DFT results

| formula | symmetry | case | functional | remark | top optical phonon [cm⁻¹] |
|---|---|---|---|---|---|
| MgAgCl$_3$ | R$\bar{3}$ | +4.5% biaxial strain in the (0001) plane | r2SCAN+D3(BJ)-ATM | without LO-TO splitting | 271 |
| MgNi$_2$In | P6$_3$/mmc | - | PBEsol | without LO-TO splitting | 320 |